compound	symmetry	functional	E_f [eV atom⁻¹]
carbon dioxide	Pbcn	r2SCAN+D3(BJ)-ATM	-1.4